Computed values

With r2SCAN on HSE06 geometries, we obtain for O on the As site (O_As) in ZB gallium arsenide (charge 0, spin 1/2, about C3v symmetry, nucleus: As with 4 Ga at 2.45 to 2.48 Å, 8.33 Å from the atom with the most spin, mean of 6 alike) (remark: this charge is never the stable one; the isotropic part lacks core polarization; in a test radical the isotropic part was over 25% off the all-electron value) an isotropic hyperfine coupling to arsenic-75 of 7.89 MHz and a b(⁷⁵As) (anisotropic hf term, A∥ = a + 2b) of 0.77 MHz.